Crystal; Space group; System; Functional; Work function [eV]
ThCu2Si2; I4/mmm; (116) surface; DFT-r2SCAN; 3.9
YIr2Si2; I4/mmm; (103) surface; DFT-r2SCAN; 4.3
tetragonal SnPt₃; No. 139; (114) facet; DFT-r2SCAN; 5.1
cubic AlReHf₂; No. 225; (111) facet; r²SCAN+rVV10; 4.2